CuMn2Sn2 (P2/c), Sb_Sn (6-fold site), site fraction 1/12 | HSE | density of states within about 0.4 eV of the Fermi energy 0.320 states/eV per atom | spin polarisation near the Fermi level -10.19 % | net μ_spin per cell 44.66 μB | maximum atom-resolved spin moment 4.017 μB
Hf6TiN7 (I4/mmm), C_N (site 3 of 4), dopant: C, 14.3% | MS0 | density of states within about 0.4 eV of the Fermi energy 0.309 states/eV per atom
Nb10Ge7 (P-31m) | SOGGA | density of states within about 0.4 eV of the Fermi energy 0.535 states/eV per atom
Ti6AuAs2 (P31m), neutral Ti vacancy (6-fold site), 27-atom cell | HSE12s+SOC | density of states within about 0.4 eV of the Fermi energy 0.621 states/eV per atom
Ba2CaPt7Al2 (R-3m), neutral Pt_Al, simulation box of 48 atoms | r²SCAN | density of states within about 0.4 eV of the Fermi energy 0.390 states/eV per atom
Rh2In5 (C2/m), neutral In vacancy (14-fold site), 28-atom cell | HSE | density of states within about 0.4 eV of the Fermi energy 0.262 states/eV per atom
Cu2Sb-type MnAlGe (P4/nmm) | GGA-PBEsol | density of states within about 0.4 eV of the Fermi energy 0.566 states/eV per atom | spin polarisation near the Fermi level -39.47 % | maximum atom-resolved spin moment 1.803 μB; vs experiment: ordered moment 1.7 μB (Cu2Sb type, for Mn, M(I) site)
BaMg6Zn4 (P-6m2), neutral Mg vacancy (11-fold site), 33-atom cell | OFR2 | density of states within about 0.4 eV of the Fermi energy 0.450 states/eV per atom
VTaCSi (P-3m1) | r²SCAN | density of states within about 0.4 eV of the Fermi energy 0.404 states/eV per atom
MgNi2O4 (Cmcm) | GGA-PBEsol | density of states within about 0.4 eV of the Fermi energy 0.461 states/eV per atom | spin polarisation near the Fermi level -2.98 % | maximum atom-resolved spin moment 0.674 μB
Hf3Zr4TaN8 (R-3m), Bi substituting for Zr (site 1 of 2), 1 in 8 | HSE | density of states within about 0.4 eV of the Fermi energy 0.289 states/eV per atom
B2 NiAl, Ag_Al, site fraction 1/16 | LDA | density of states within about 0.4 eV of the Fermi energy 0.445 states/eV per atom
Y3Pt2Zn9 (C2/m), neutral Va_Zn (9-fold site), simulation box of 28 atoms | r²SCAN | density of states within about 0.4 eV of the Fermi energy 0.477 states/eV per atom
Zr6VSb2 (P31m), neutral H_i, simulation box of 27 atoms | MS1 | density of states within about 0.4 eV of the Fermi energy 0.830 states/eV per atom
Ca6PdSb2 (P-62m), Bi_Sb, site fraction 1/6 | LDA | density of states within about 0.4 eV of the Fermi energy 0.593 states/eV per atom
V2PtSi2 (P4/mbm), Hf_V, site fraction 1/12 | HSE | density of states within about 0.4 eV of the Fermi energy 0.423 states/eV per atom
Au7AgSn2Sb2 (C2/m), Ge_Sn, site fraction 1/8 | HSE | density of states within about 0.4 eV of the Fermi energy 0.311 states/eV per atom
Ag5Se4 (I4/m), Au_Ag (6-fold site), site fraction 1/15 | GGA-PBEsol | density of states within about 0.4 eV of the Fermi energy 0.457 states/eV per atom
MgLaPd4In2 (R-3m) | r²SCAN | density of states within about 0.4 eV of the Fermi energy 0.471 states/eV per atom
In3N2P (Cmc2_1) | HSE | density of states within about 0.4 eV of the Fermi energy 0.039 states/eV per atom
IrGe4 (P3_121), Mg_Ge (site 2 of 3), site fraction 1/24 | GGA-PBEsol | density of states within about 0.4 eV of the Fermi energy 0.294 states/eV per atom
Sb2AsS2 (C2/m), Al_S (3-fold site), dopant: Al, 12.5% | PBEsol+D3(BJ) | density of states within about 0.4 eV of the Fermi energy 0.234 states/eV per atom
Ta2WV3C6 (C2/m), neutral Va_V (site 1 of 2), simulation box of 24 atoms | HSEsol | density of states within about 0.4 eV of the Fermi energy 0.340 states/eV per atom
Ir5Au (P2/m) | HSE | density of states within about 0.4 eV of the Fermi energy 0.864 states/eV per atom
MgZr3N (Pm-3m) | LDA | density of states within about 0.4 eV of the Fermi energy 0.579 states/eV per atom
La2InGe (Amm2), neutral La vacancy (next to 4 Ge and 3 In), 28-atom cell | vdW-DF-C09 | density of states within about 0.4 eV of the Fermi energy 0.865 states/eV per atom
Sc2V2Ge2N (I4/mmm), Ga substituting for Ge, 1 in 10 | GGA-PBEsol | density of states within about 0.4 eV of the Fermi energy 0.735 states/eV per atom
Sr2PdZn5 (P21/m), Ni substituting for Zn (3-fold site), 1 in 20 | HSE | density of states within about 0.4 eV of the Fermi energy 0.400 states/eV per atom
Zr4NiGa (I422), neutral Ni vacancy, 24-atom cell | r2SCAN+rVV10 | density of states within about 0.4 eV of the Fermi energy 1.030 states/eV per atom
WPd3Cu2 (P4/mmm) | HSE | density of states within about 0.4 eV of the Fermi energy 0.421 states/eV per atom
Pt3Ni4Al7 (P4/mmm), Ga_Al (site 4 of 4), dopant: Ga, 14.3% | r2SCAN+rVV10 | density of states within about 0.4 eV of the Fermi energy 0.397 states/eV per atom
Hf5Te8 (C2/m), I_Te (site 1 of 3), site fraction 1/16 | HSE12s | density of states within about 0.4 eV of the Fermi energy 0.389 states/eV per atom